First-principles data

compound; symmetry; system; method; remark; VBM depth below vacuum [eV]; experiment
(110) zinc blende GaAs surface; -; 6.0 Å film; r²SCAN; -; 5.2; ionisation energy = 5.5 eV (zinc blende, single crystal, (110) face, cleaved in UHV)
gamma-GaSe; R3m; sheet, 2 layers; r2SCAN+D3(BJ); -; 5.7; GaSe (phase not stated): ionisation energy = 5.4 eV
3R-MoSSe; -; 2D sheet, 3 layers; LDA; doubtful; 6.0; -
CdCl2; -; Br_{Cl} in a sheet, 1 in 24; TPSS; -; 8.0; -